Calculated properties

* Ba2Ca2SiGeO8 (Pm): PBEsol volume 15.4 Å³/atom